First-principles data

Calculations on tetragonal Cs₂TlCuF₆ (#139) with r²SCAN+U yield an electrons per atom (filled shells, Cu 3d) of 9.1, a band centre from the valence band top (filled shells, Cu 3d) of -3.95 eV, an electrons per atom (filled shells, F 2p) of 5.7 and a band centre from the valence band top (filled shells, F 2p) of -3.78 eV.
With r2SCAN meta-GGA, we obtain for tetragonal AcMgHgH (#129) an electrons per atom (filled shells, Ac 6d) of 2.5, a band centre from the Fermi level (filled shells, Ac 6d) of -2.46 eV, an electrons per atom (filled shells, Ac 5f) of 0.4, a band centre from the Fermi level (filled shells, Ac 5f) of -2.48 eV, an electrons per atom (filled shells, Hg 5d) of 9.9 and a band centre from the Fermi level (filled shells, Hg 5d) of -7.74 eV.
With r2SCAN meta-GGA, we obtain for tetragonal Sc₂TiZnO (#123) an electrons per atom (filled shells, O 2p) of 4.9 and a band centre from the Fermi level (filled shells, O 2p) of -7.40 eV.
With r2SCAN meta-GGA, we obtain for 6H-Ba₃SmRu₂O₉ an electrons per atom (filled shells, O 2p) of 5.0 and a band centre from the valence band top (filled shells, O 2p) of -3.30 eV.
With r2SCAN meta-GGA, we obtain for CaMg3Ag (Cmmm) an electrons per atom (filled shells, Ag 4d) of 9.9 and a band centre from the Fermi level (filled shells, Ag 4d) of -5.44 eV.
Calculations on LaHfO2N (I212121) with r2SCAN meta-GGA yield an electrons per atom (filled shells, La 5d) of 1.2, a band centre from the valence band top (filled shells, La 5d) of -2.92 eV, an electrons per atom (filled shells, La 4f) of 0.2, a band centre from the valence band top (filled shells, La 4f) of -1.90 eV, an electrons per atom (filled shells, Hf 5d) of 1.8 and a band centre from the valence band top (filled shells, Hf 5d) of -3.30 eV.
Calculations on monoclinic InCrF₄ (#15) with r²SCAN+U yield an electrons per atom (filled shells, F 2p) of 5.6 and a band centre from the valence band top (filled shells, F 2p) of -5.74 eV.
Calculations on gamma0-lithium zinc silicate with r2SCAN meta-GGA yield an electrons per atom (filled shells, Zn 3d) of 9.9, a band centre from the valence band top (filled shells, Zn 3d) of -3.83 eV, an electrons per atom (filled shells, Si 3p) of 0.9, a band centre from the valence band top (filled shells, Si 3p) of -3.85 eV, an electrons per atom (filled shells, O 2p) of 5.3 and a band centre from the valence band top (filled shells, O 2p) of -2.30 eV.
Calculations on tetragonal Hf₃TaZn₂ (#123) with r2SCAN meta-GGA yield an electrons per atom (filled shells, Hf 5d) of 3.3, a band centre from the Fermi level (filled shells, Hf 5d) of -1.88 eV, an electrons per atom (filled shells, Ta 5d) of 4.0, a band centre from the Fermi level (filled shells, Ta 5d) of -1.70 eV, an electrons per atom (filled shells, Zn 3d) of 9.9 and a band centre from the Fermi level (filled shells, Zn 3d) of -7.33 eV.
With r2SCAN meta-GGA, we obtain for tetragonal SrCu₂GaSe₄ (#121) an electrons per atom (filled shells, Cu 3d) of 9.7, a band centre from the Fermi level (filled shells, Cu 3d) of -2.23 eV, an electrons per atom (filled shells, Ga 4s) of 1.0, a band centre from the Fermi level (filled shells, Ga 4s) of -7.74 eV, an electrons per atom (filled shells, Ga 4p) of 1.8 and an electrons per atom (filled shells, Se 4p) of 4.8.
With r2SCAN meta-GGA, we obtain for cubic La₆Mg₂₃Ge (#225) an electrons per atom (filled shells, Ge 4p) of 3.0 and a band centre from the Fermi level (filled shells, Ge 4p) of -1.41 eV.
Calculations on rhombohedral ScHf₂TaCo₈ (#160) with r2SCAN meta-GGA yield an electrons per atom (filled shells, Sc 3d) of 2.0, a band centre from the Fermi level (filled shells, Sc 3d) of -2.47 eV, an electrons per atom (filled shells, Hf 5d) of 3.2, a band centre from the Fermi level (filled shells, Hf 5d) of -2.82 eV, an electrons per atom (filled shells, Ta 5d) of 4.1 and a band centre from the Fermi level (filled shells, Ta 5d) of -2.73 eV.